BaMg₂AgAu₄ (R3̄m)
functional: r²SCAN
resistivity times mean free path along worst axis: 60.6 ×10⁻¹⁶ Ω m²

Sr₂MgAg₃ (Cm)
functional: r²SCAN
resistivity times mean free path along worst axis: 21.5 ×10⁻¹⁶ Ω m²

La₃Pd₃Al₈ (Immm)
functional: r²SCAN
resistivity times mean free path along worst axis: 37.7 ×10⁻¹⁶ Ω m²

Pa2MgIr2 (P4/mbm)
functional: r²SCAN
resistivity times mean free path along worst axis: 25.6 ×10⁻¹⁶ Ω m²

La8Ge3AsTe4 (R-3m)
functional: r2SCAN+rVV10
resistivity times mean free path along worst axis: 54.2 ×10⁻¹⁶ Ω m²

DyFeC₂ (Amm2)
functional: r²SCAN
resistivity times mean free path along worst axis: 118 ×10⁻¹⁶ Ω m²

Y₂MgPd₄Ge₃ (P4̄m2)
functional: r²SCAN
resistivity times mean free path along worst axis: 26.3 ×10⁻¹⁶ Ω m²

Sr₄Pt₂Bi₅ (P2/m)
functional: r2SCAN+rVV10
resistivity times mean free path along worst axis: 40.8 ×10⁻¹⁶ Ω m²

TaRh₆In₅ (Cmmm)
functional: r²SCAN
resistivity times mean free path along worst axis: 41.5 ×10⁻¹⁶ Ω m²

SrIr₄SnP₂ (P4/mmm)
functional: r²SCAN
resistivity times mean free path along worst axis: 38.5 ×10⁻¹⁶ Ω m²

Na2AgUSe4 (P2/m)
functional: r2SCAN+rVV10
resistivity times mean free path along worst axis: 544 ×10⁻¹⁶ Ω m²

Ta2RuPd (P4/mmm)
functional: r²SCAN
resistivity times mean free path along worst axis: 25.3 ×10⁻¹⁶ Ω m²

CaLa₂Ni₂ (P4/mbm)
functional: r²SCAN
resistivity times mean free path along worst axis: 18.5 ×10⁻¹⁶ Ω m²

YCoRhGe₂ (I4̄m2)
functional: r²SCAN
resistivity times mean free path along worst axis: 19.0 ×10⁻¹⁶ Ω m²

AgGa₂ (P3̄m1)
functional: r²SCAN
resistivity times mean free path along worst axis: 14.6 ×10⁻¹⁶ Ω m²

Ru4ZnSi3 (P4/mmm)
functional: r²SCAN
resistivity times mean free path along worst axis: 10.2 ×10⁻¹⁶ Ω m²

ScNiPtGa (P3̄m1)
functional: r²SCAN
resistivity times mean free path along worst axis: 20.8 ×10⁻¹⁶ Ω m²

Mo₃S₃I (R3̄)
functional: r²SCAN
resistivity times mean free path along worst axis: 67.9 ×10⁻¹⁶ Ω m²
spin polarisation of current: -3 %

Y2Fe2Rh3B4 (Fmmm)
functional: r²SCAN
resistivity times mean free path along worst axis: 37.9 ×10⁻¹⁶ Ω m²

SrYSn₆ (P4/mmm)
functional: r²SCAN
resistivity times mean free path along worst axis: 13.4 ×10⁻¹⁶ Ω m²

CuAu3 (I4/mmm)
functional: r²SCAN
resistivity times mean free path along worst axis: 10.8 ×10⁻¹⁶ Ω m²

Zr₂Mo (Cmcm)
functional: r²SCAN
resistivity times mean free path along worst axis: 15.7 ×10⁻¹⁶ Ω m²

Hf₃NiPd₂Al₃ (P6̄2m)
functional: r²SCAN
resistivity times mean free path along worst axis: 209 ×10⁻¹⁶ Ω m²

Ba3In2Ga2Ge4 (P-3m1)
functional: r²SCAN
resistivity times mean free path along worst axis: 93.5 ×10⁻¹⁶ Ω m²

TaVPt₂ (P4/mmm)
functional: r²SCAN
resistivity times mean free path along worst axis: 11.8 ×10⁻¹⁶ Ω m²

Sc₃ZrP₄ (Cmmm)
functional: r²SCAN
resistivity times mean free path along worst axis: 21.9 ×10⁻¹⁶ Ω m²

La₂Ni₃PtAs₄ (P4̄m2)
functional: r²SCAN
resistivity times mean free path along worst axis: 35.2 ×10⁻¹⁶ Ω m²

ScFe₂BC (Cmcm)
functional: r²SCAN
resistivity times mean free path along worst axis: 52.7 ×10⁻¹⁶ Ω m²

NbPdGe (Pnma)
functional: r²SCAN
resistivity times mean free path along worst axis: 23.5 ×10⁻¹⁶ Ω m²

LaYIn₂ (P4/mmm)
functional: r²SCAN
resistivity times mean free path along worst axis: 24.6 ×10⁻¹⁶ Ω m²

RbLiMn₂I₈ (P3̄)
functional: r2SCAN+U+rVV10
resistivity times mean free path along worst axis: 66.9 ×10⁻¹⁶ Ω m²
spin polarisation of current: 100 %

TiNi₅Ge (P4/mmm)
functional: r²SCAN
resistivity times mean free path along worst axis: 34.4 ×10⁻¹⁶ Ω m²